W2C3 [P6_3/mmc] | rVV10 | formation energy 0.6 eV per atom
PdAuAgCu [I-4m2] | r2SCAN | formation energy -0.1 eV per atom
AlB2As3 [I-4m2], pressurized to 7.5 GPa | r2SCAN | a 3.485 Å | unit-cell parameter c 15.40 Å | density ρ 4.853 g/cm3 | nearest-neighbor distance averaged over all atoms 2.126 Å | shortest Al–neighbor distance in the first coordination shell 2.343 Å | first-shell Al bond distance (max.) 2.343 Å
K3ScCl6 [R-3] | PET-OMat-S (machine-learned potential) | formation energy -2.2 eV per atom